First-principles data

r2SCAN+U gives monoclinic Sr$_{2}$LaMn$_{3}$O$_{9}$ (C2/c, #15) an average Bader volume of Sr of 14.9 Å3, an average Bader volume of La of 16.9 Å3, an average Bader volume of Mn of 6.8 Å3 and an average Bader volume of O of 11.5 Å3.
r2SCAN meta-GGA predicts that trigonal SrInGaF$_{6}$ (P312, #149) has an average electron effective mass of 0.70 m_e.
r2SCAN meta-GGA predicts that VNi3Pt (Cm) has a magnetic moment of 0.21 Bohr magnetons per atom.
r2SCAN meta-GGA gives tetragonal Pt$_{12}$ZnGa$_{3}$ (P4/mmm, #123) an imaginary part of the interband dielectric function at 0.5 eV of 28, an imaginary part of the interband dielectric function at 0.75 eV of 30, an imaginary part of the interband dielectric function at 1 eV of 29, an imaginary part of the interband dielectric function at 1.25 eV of 26, an imaginary part of the interband dielectric function at 1.5 eV of 24 and an imaginary part of the interband dielectric function at 2 eV of 38.